compound  symmetry  system  method  remark  result
orthorhombic copper sesquioxide  Cmmm  neutral vacancy on the Cu sublattice (site 1 of 3), 30-atom cell  PBEsol+DMFT  -  largest lasting moment of a d shell in the paramagnet 0.174 μB; largest instantaneous moment of a d shell 0.974 μB
trigonal Ba3ScBi2O9  P-3m1  -  LDA  -  density of states within about 0.4 eV of the Fermi level 0.108 states/eV per atom
monoclinic Zr5Ni2  C2/c  (001) surface plane, 9.3 Å film  r2SCAN  -  work function 3.62 eV
rhombohedral Gd3YO6  R-3  N on the O site (site 2 of 2), 4.17% N  PBEsol  doubtful  net spin moment of the cell 83 μB; largest spin moment on one atom 6.847 μB